Crystal & Space group & System & Functional & Remark & Result \\
\hline
diffusive transport of carbon along the Σ3[1$\bar{1}$0](111) symmetric tilt GB in tungsten (bcc) & - & - & RPBE & the same calculation in r2SCAN missed its lab check & activation enthalpy of diffusion in the [1$\bar{1}$0] direction, including any defect formation enthalpy 2.39 eV; activation enthalpy of diffusion in the [11$\bar{2}$] direction, including any defect formation enthalpy 2.39 eV; change in diffusion activation energy from bulk to boundary (direction of lowest activation energy) 0.91 eV; difference between grain-boundary and bulk activation energies plus segregation energy (lowest-barrier direction) -1.98 eV \\
NH$_3$(ad) → NH$_2$(ad) + H(ad) on EtCp/Ru(10$\bar{1}$5) (EtCp precoverage 1.8 × 10¹⁴ cm⁻²) & - & 1.69 nm² cell & harmonic transition-state theory on rev-vdW-DF2 & this method missed its lab check on clean surfaces' barriers & log₁₀ of the forward rate constant k$_f$ (s⁻¹) at 200 °C 5.6; log₁₀ of the forward rate constant k$_f$ (s⁻¹) at 300 °C 6.8; log₁₀ of the forward rate constant k$_f$ (s⁻¹) at 400 °C 7.7; log10 of the reverse rate constant in s⁻¹ at 300 °C, per site at unit coverages -1.1 \\
hydroxylated α-Al$_2$O$_3$(0001) surface with 15.3 bridging OH groups per nm² & - & band of the antisymmetric C-H stretch of CH2 bonded to two C (mixed with the antisymmetric C-H stretch of CH2 bonded to C and Si; antisymmetric C-H stretch of CH3 bonded to C; one mode per cell) at the reacting site after the step O-H* + Si(nPr)Cl3 → O-Si(nPr)Cl2* + HCl, 1.4 nm² cell & PBEsol & the product may have lower forms & bond length averaged over the stretching bonds 1.105 Å \\
pristine (110) face of RuO$_2$ & - & ordered monolayer of the alcohol C4H10O (R-OH → RO* + H*, R = butyl, H* on a surface anion), 3.4 molecules per nm², 2 per cell & BEEF-vdW on rev-vdW-DF2 geometries & this kind of calculation missed its lab check; r2SCAN+rVV10's magnetism here may be an artefact; such changes were mostly too negative; without spin, though the layer may be magnetic & work function shift relative to the uncoated surface -0.52 eV \\
gas-phase dissociative ionization e⁻ + BMe2(SiMe3) → BMe(SiMe3)⁺ + CH3 + 2 e⁻ & - & - & PBE0-D3(BJ)//ωB97X-D3(BJ) & not checked against measurements & thermodynamic threshold (T = 0 K) 10.15 eV \\
the gas-phase addition Nb((CH3)3CN)(N(CH3)2)3 + BCl3 → Nb(BCl2NC(CH3)3)(N(CH3)2)3Cl & - & - & r2SCAN-D4//ωB97X-D3(BJ) & not checked against measurements & enthalpy of the singlet transition state for step 1 of 2 relative to the separated reactants at 298 K -5.3 kJ/mol \\
(111) crystal plane of beta-phase PbF$_2$, as a surface & - & reaction Pb* + 2 F* + H2(g) → Pb vacancy + PbHF(g) + HF(g) at a top Pb atom (originally bonded to 7 F), 1.35 nm² cell & rev-vdW-DF2//r2SCAN+rVV10 & r2SCAN+rVV10 missed its lab check on which materials etch; may include a rearrangement of the surface; the vacancy's form may be peculiar to r2SCAN+rVV10 & overall reaction energy per atom removed 4.57 eV \\
hydroxylated (111) surface of bixbyite-type Y$_2$O$_3$ with a bridging OH coverage of 3.1 nm⁻² & - & surface Y atom (bonded to 5 O, and to O of the adsorbate; 1.5 Å below the adsorbate-free surface's top heavy atom) beside reacted acetylacetone (enol) (split into C5H7O2 (on Y) and H (on O)), coverage 0.52 per nm² & PBEsol ΔSCF on r2SCAN+rVV10 geometries & its lab check passed, but had no case like this; other products may be lower; less sure for a transition metal in a compound & Y 3d5/2 binding energy shift relative to the substrate peak 0.37 eV \\
aniline adsorbed on bare tetragonal SrTiO3(001), TiO2-ended & - & coverage 0.83 per nm², intact & RPBE-D3//r2SCAN+rVV10 & the real surface's reconstruction is left out & E$_{ad}$ (negative values indicate attraction to the surface) -1.35 eV \\
trigonal Al$_3$Ni$_2$ & #164 & Ti$_{\mathrm{i}}$–V$_{\mathrm{Ni}}$, in a hole beside the vacant site & PBEsol + defect scattering theory & not checked against measurements & isotropic average of the dilute-limit defect resistivity per at.% 35.2 μΩ cm per at.% \\
OH-terminated α-cristobalite SiO$_2$(101) with 4.9 single Si-OH groups per nm² & - & band of the O-H stretch of weakly hydrogen-bonded OH bonded to Si (the higher in wavenumber of 2 such; 3 modes per cell) at the reacting site before the step O-H* + Hf(OiPr)4 → O-Hf(OiPr)3* + iPrOH, 1.6 nm² cell & PBEsol & such values missed their lab check in r2SCAN+rVV10 & ω$_{harm}$ (intensity-weighted mean) 3588 cm^-1 \\
splitting of surface-bound N$_2$H$_4$ into 2 surface-bound NH$_2$ fragments on molybdenum(110) with a pre-existing iodine coverage of 6.2 atoms per nm² & - & 1.12 nm² cell & optB88-vdW//rev-vdW-DF2 & not checked against measurements & reaction energy for separately adsorbed reactants and products -2.50 eV \\